DFT results

- PdCo3SiGe3 (Cm), (010) surface, 8.9 Å film: HSE12s work function Φ 4.7 eV
- HgGaTeI, neutral mercury-on-iodine antisite defect (Hg$_{\mathrm{I}}$) in a sheet, 36-atom cell: r2SCAN+D4 (remark: doubtful) work function Φ 3.8 eV
- delafossite YCuO2 (R-3m), Au substituting for Cu, 1 in 7: WC calculated width of the largest electronic gap close to E$_F$ 2.693 eV, calculated energy separation between the highest filled and lowest empty states 2.693 eV; vs experiment: undoped YCuO2 (phase not stated): optical gap = 3.5 eV
- TaPd$_{14}$Cu (P4/mmm, #123), neutral copper-on-palladium antisite defect (Cu$_{\mathrm{Pd}}$) (site 3 of 5), 32-atom cell: GGA-PBEsol electronic density of states near the Fermi level (within about 0.4 eV) 1.007 states/eV per atom
- MnCoAlB$_2$ (Amm2, #38), (010)-oriented surface, 5.8 Å film: HSEsol work function Φ 4.9 eV
- ZrPtSi$_2$ (Cmcm, #63), arsenic-for-silicon substitution (As$_{\mathrm{Si}}$) (3-fold site), 1 in 36: r2SCAN+D3(BJ)-ATM+SOC (remark: doubtful: it includes the strain energy of another functional's geometry) energy of substitution 0.8 eV
- cadmium silicon phosphide chalcopyrite, gallium-for-silicon substitution (Ga$_{\mathrm{Si}}$), 1 in 8: GGA-PBEsol energy of substitution 0.7 eV
- InGa$_4$NAs$_4$ (Cm, #8), neutral arsenic-on-gallium antisite defect (As$_{\mathrm{Ga}}$) (site 4 of 4), 30-atom cell: GGA-PBEsol calculated energy separation between the highest filled and lowest empty states 0.000 eV